First-principles data

At the PET-OMAD-S (machine-learned potential) level, AlSiP (P3m1) (-3% uniaxial strain along [0001]) shows an energy difference ΔE with respect to the unstrained lattice of 8.092 meV/atom and a σ (uniaxial, tension positive) of -4.218 GPa.

At the r²SCAN+rVV10 level, Ni2InF8 (C2/m, #12) (on the lattice of Pd2InF8) shows a density of electronic states g(E) within roughly 0.4 eV on either side of the Fermi level of 0.285 states/eV per atom, a spin polarization ratio near the Fermi energy of -82.81 % and a maximum spin magnetic moment on a single atom of 1.988 μ_B.

According to HSE06, Hf4SiC2P (P-6m2) has a calculated Eg of 0.0 eV.

According to r2SCAN, ZrNbMo2N4 (Pmm2, #25) has a theoretical density of 8.464 g/cm^3, a mean NN distance of 2.176 Å, a length of lattice vector a of 2.966 Å, a lattice constant b of 5.610 Å, a lattice parameter c of 5.096 Å and a mean distance d_avg of the 6 nearest atoms from the Mo site of 2.180 Å.

At the optB88-vdW level, Sc2SnSe4 (C2/m) shows a cell volume per atom of 27 Å³/atom.

According to optB88-vdW, In4GaP5 (Imm2, #44) (remark: doubtful: it includes the strain energy of another functional's geometry) has a formation enthalpy of -0.2 eV atom⁻¹.

At the HSE06 level, Cs2InCl5 (I4mm, #107) shows an electron effective mass m* of 0.61 m₀.

According to PET-OMat-S (machine-learned potential), NaLi2LaSb2 (P-3m1) (remark: without LO-TO splitting) has an ω_max(Γ) of 335 cm⁻¹.

According to MS0, TiCu2Ga (P6_3/mmc, #194) has a density of electronic states g(E) within roughly 0.2 eV on either side of the Fermi level of 0.423 states/eV per atom.

According to r²SCAN+rVV10, SrCaSc2Sb2O2 (Pmm2, #25) has a cell volume per atom of 24 Å³/atom.

According to LDA, Zr3PdPt2Zn3In3 (Imm2, #44) has a calculated Eg of 0.0 eV.

According to HSEsol, Cu2AlBSe4 (I-4, #82) (+1.5% uniaxial strain along [001]) has a lowest q = 0 optical phonon frequency ν_opt (minus sign if imaginary) of 70.72 cm⁻¹.

According to LDA, Ga5AlP6 (P3m1, #156) has a calculated Eg of 1.3 eV.

At the r2SCAN level, Ti2InN (R-3m) (remark: doubtful: two programs disagree under PBEsol) shows a bulk resistivity × MFP, directional mean of 16.81 10⁻¹⁶ Ω m² and a resistivity–mean free path product in the basal plane of 18.76 10⁻¹⁶ Ω m².

According to HSE06, CsY2TlS4 (P-6m2, #187) (on the lattice of CsY2TlSe4) has a calculated Eg of 2.7 eV.

At the r2SCAN level, HfTa2O7 (Pa-3) shows a theoretical density of 5.566 g/cm^3, a mean NN distance of 1.857 Å, a length of lattice vector a of 9.199 Å and a mean distance d_avg of the 4 nearest atoms from the Ta site of 1.845 Å.

According to r2SCAN, Y3Co2Ga (P4/mmm) (-1.5% biaxial strain in the (001) plane) has a cell volume per atom of 20 Å³/atom.

At the PBEsol+D4+SOC level, Mg2Al2S2Se3 (P-3m1, #164) (-4.5% uniaxial strain along [1-100]) (remark: without LO-TO splitting) shows an ω_max(Γ) of 573 cm⁻¹.

According to HISS+SOC, Ag5Si (P-62m, #189) has a calculated Eg of 0.0 eV.

According to PBEsol, Mg3ZnTe4 (P-43m, #215) has a cell volume per atom of 32 Å³/atom.

According to r²SCAN+SOC, YScPdZn (Amm2, #38) has a density of electronic states g(E) within roughly 0.2 eV on either side of the Fermi level of 0.825 states/eV per atom and a ⟨vF⟩ of 3.176 10⁵ m/s.

According to r2SCAN, MgCdZn3S5 (R3m) (-1% uniaxial strain along [1-100]) has a cell volume per atom of 21 Å³/atom.

At the r2SCAN level, Cs3KAu2AsP (Pm) (+2% biaxial strain in the (001) plane) shows a length of lattice vector a of 6.601 Å, a lattice constant b of 6.764 Å, a lattice parameter c of 6.697 Å, a theoretical density of 5.533 g/cm^3, a mean NN distance of 3.014 Å and a shortest Au–X distance (X in the first shell) of 2.387 Å.

According to PBEsol, YScIn2N4 (R3m, #160) (-3% uniaxial strain along [0001]) has a length of lattice vector a of 3.337 Å, a lattice parameter c of 30.96 Å, a theoretical density of 7.002 g/cm^3, a mean NN distance of 2.298 Å, a shortest Sc–X distance (X in the first shell) of 2.240 Å and a largest Sc–ligand distance in the first coordination shell of 2.300 Å.

According to r2SCAN, BiVO4 (C2) has a calculated Eg of 3.3 eV.

At the PBEsol level, Au3SbSeTe3 (R3m, #160) shows a formation enthalpy of 0.0 eV atom⁻¹.

At the AK13 level, CsLi2F3 (I4/mmm, #139) shows a calculated Eg of 9.3 eV.

According to r2SCAN, PdCuGa2 (Fm-3m) has a density of electronic states g(E) within roughly 0.2 eV on either side of the Fermi level of 0.202 states/eV per atom and a ⟨vF⟩ of 12.34 10⁵ m/s.

At the HSE06 level, Al3PTe2 (I4/mmm, #139) (remark: doubtful: it relaxed to a cell whose proportions differ from the given one's by over 8%) shows a cell volume per atom of 23 Å³/atom.

At the r2SCAN level, Pt5GaP (P4/mmm, #123) (-1.5% uniaxial strain along [110]) shows a density of electronic states g(E) within roughly 0.2 eV on either side of the Fermi level of 0.161 states/eV per atom, an energy difference ΔE with respect to the unstrained lattice of 3.662 meV/atom and a σ (uniaxial, tension positive) of -5.258 GPa.

According to PBEsol, ScGa2 (Cmcm) has a density of electronic states g(E) within roughly 0.2 eV on either side of the Fermi level of 0.556 states/eV per atom.

At the PET-OMat-S (machine-learned potential) level, HfNbN2 (P-6m2, #187) (1 + 1 superlattice) shows a cell volume per atom of 11 Å³/atom.